Calculated properties

Crystal & Symmetry & System & Theory & Result \\
\hline
Y3Pd2Mg & P4/mmm & - & SevenNet-0 (machine-learned potential) & incompressibility 57 GPa \\
Pd$_6$CoFe & P4/mmm & -1.5% biaxial strain in the (001) plane & DFT (PBEsol) & density of states within about 0.2 eV of the Fermi energy 1.305 states/eV per atom; DOS spin polarization near E$_F$ -62.41 %; maximum spin magnetic moment on a single atom 3.184 μB; E$_{MAE}$ (easy axis > 0) -0.006 meV per atom; uniaxial magnetocrystalline anisotropy constant K$_u$ (positive for easy axis) -0.074 MJ/m³; element-resolved orbital moment for the most magnetic element 0.072 μB \\
ordered Hg$_{0.6}$Zn$_{0.4}$Te & R3m & - & DFT (PBEsol) & average volume per atom 31.9 A^3/atom \\
Ir3AgCu2 & P3m1 & - & DFT (PBEsol) & average volume per atom 13.7 A^3/atom \\